| Formula | Space group | Theory | Formation energy per atom [eV atom⁻¹] |
|---|---|---|---|
| Al2Mg3N4 | C2/c | HSE06 hybrid DFT | -1.01 |